DFT results

N substituting for O near the a-SiO2/a-InGaZnO4 interface, a-InGaZnO4 side of interface 1, d = 1.3 Å; HSE06 (remark: one site in one model; one charge is only metastable; the glass itself may hold the carrier; includes a wider rearrangement of the stack; a lower state of another sort isn't counted; an unsure charge correction; its depth differs with its charge; this method missed its lab check); +6/+5 trap level above the valence band edge of amorphous InGaZnO4: -0.57 eV
O interstitial near the amorphous HfO2/amorphous InGaZnO4 interface, d = 5.5 Å from interface 2 into a-HfO2, first shell: 2 Hf / 1 O (charge +2), 3 Hf (charge -2); HSE06 (remark: one site in one model; the defect moves or rebonds away from this site; this method missed its lab check); +2/0 trap level above the valence band edge of amorphous InGaZnO4: 1.34 eV; thermodynamic transition level (+2/0), energy below the conduction band minimum of amorphous InGaZnO4: 1.28 eV; +2/0 trap level above the valence band edge of amorphous HfO2: 0.96 eV; thermodynamic transition level (+2/0), energy below the conduction band minimum of amorphous HfO2: 4.60 eV
interstitial O near the interface of amorphous Al2O3 on amorphous InGaZnO4, 0.5 Å into the amorphous InGaZnO4 from interface 2, bonded to 1 O + 1 Zn at charge +2, bonded to 1 Al + 2 In + 1 Zn at charge -2; HISS (remark: one site in one model; a metastable level in HSE06; includes a wider rearrangement of the stack; not converged with the cell's size; its depth differs with its charge; the same calculation in HSE06 missed its lab check); -1/-2 trap level above the valence band edge of amorphous InGaZnO4: 1.48 eV